Calculated properties

Task: estimate the SevenNet-l3i5+D3(BJ) (machine-learned potential) result for Cs2AgTlCl5F (I4mm) (remark: doubtful: the cell and its end members may not have kept one structure).
Answer: alloy formation enthalpy from the Fm-3m parent compounds Cs2AgTlF6 and Cs2AgTlCl6 18.43 meV atom⁻¹